Crystal & Space group & Method & Remark & Mixing energy relative to PbSnSeTe and PbSnSeS in the Pmm2 structure [meV/atom] \\
\hline
ordered PbSnSeTe0.5S0.5 & Pmm2, No. 25 & DFT-PBEsol & doubtful: the cell and its end members may not have kept one structure & 13.22 \\